Al-Y compound Al2Y (Fd-3m), Al randomly substituted for Y, defect-to-lattice-site ratio 5.9:100, corresponding to 18% of the yttrium positions | DFT (PBEsol) | typical nearest-neighbour Y–Y separation: 3.39 Å | typical shortest Y–Al distance for each Y atom: 3.14 Å | typical nearest-neighbour Al–Al separation: 2.72 Å